{"compound": "monoclinic WGeAs", "space_group": "C2/m, No. 12", "method": "r2SCAN+rVV10", "D_calc [g/cc]": 10.97, "decomposition energy (negative if stable) [meV atom⁻¹]": 33, "cohesive energy per atom [eV atom⁻¹]": 5.20, "N(E_F) [per eV per atom]": 0.11}
{"compound": "monoclinic antimony trioxide", "space_group": "P21/c, No. 14", "method": "DFT (r2SCAN)", "D_calc [g/cc]": 5.46, "decomposition energy (negative if stable) [meV atom⁻¹]": 24, "cohesive energy per atom [eV atom⁻¹]": 4.10, "experiment": "Sb2O3 (phase not stated): cohesive energy = 4.0547 eV per atom (0 K); Sb2O3 (valentinite, Pccn): density = 5.76 g/cm³"}
{"compound": "rhombohedral Pb2SnGeTe4", "space_group": "R-3m, No. 166", "method": "r2SCAN+rVV10", "D_calc [g/cc]": 7.35, "cohesive energy per atom [eV atom⁻¹]": 3.27}
{"compound": "orthorhombic Cs2Te2O5", "space_group": "Imm2, No. 44", "method": "DFT (r2SCAN)", "D_calc [g/cc]": 4.94, "decomposition energy (negative if stable) [meV atom⁻¹]": 26, "cohesive energy per atom [eV atom⁻¹]": 3.67}
{"compound": "cubic CaMg", "space_group": "Pm-3m, No. 221", "method": "DFT (r2SCAN)", "D_calc [g/cc]": 1.71, "decomposition energy (negative if stable) [meV atom⁻¹]": 18, "cohesive energy per atom [eV atom⁻¹]": 1.98, "N(E_F) [per eV per atom]": 0.78}
{"compound": "cubic scandium fluoride", "space_group": "Pm-3m, No. 221", "method": "DFT (r2SCAN)", "D_calc [g/cc]": 2.57, "decomposition energy (negative if stable) [meV atom⁻¹]": -4213, "experiment": "density = 2.5 g/cm³"}
{"compound": "Si4O7F2", "space_group": "P1", "method": "r2SCAN+rVV10", "D_calc [g/cc]": 2.34, "cohesive energy per atom [eV atom⁻¹]": 6.26}
{"compound": "trigonal PtBrF", "space_group": "P3m1, No. 156", "method": "r2SCAN+rVV10", "D_calc [g/cc]": 7.99, "decomposition energy (negative if stable) [meV atom⁻¹]": 69, "cohesive energy per atom [eV atom⁻¹]": 3.55}